{"formula": "the reaction CH2C(O)O* + O* → CHC(O)O* + OH* on Ir(211)", "xc": "rev-vdW-DF2", "C-H distance in the transition state (breaking bond) [Å]": 1.47, "H-O distance in the transition state (forming bond) [Å]": 1.23, "magnitude of the transition state's imaginary frequency (rigid slab) [cm-1]": 1623, "net Bader charge on the adsorbate in the transition state [e]": -1.35, "zero-point correction to the forward barrier [eV]": -0.17}
{"formula": "outdiffusion of hydrogen at the NiSi2(111) surface with Si termination", "case": "from the preferred subsurface site in the top 2.58 Å to the preferred adsorption site, at 2.0 H atoms per nm²", "xc": "BEEF-vdW on rescaled rev-vdW-DF2 geometries", "remark": "not checked against measurements", "overall barrier (without zero-point energy) [eV]": 0.32}